First-principles data

crystal; system; functional; remark; spacing between cation layers 1 and 2 (counted from the surface, mean of both faces) [Å]; spacing between cation layers 2 and 3 (counted from the surface, mean of both faces) [Å]; spacing between cation layers 3 and 4 (counted from the surface, mean of both faces) [Å]
substrate-free (-201) film of beta-Ga₂O₃ (C2/m) made up of 6 cationic layers; indexed on a 12.2 × 3.0 × 5.8 Å cell, 2×1 cell, with 1 × (O replaced by 2 Cl) on each face per 45 Å² cell; r²SCAN+rVV10; not checked against measurements; 1.663; 2.912; 1.847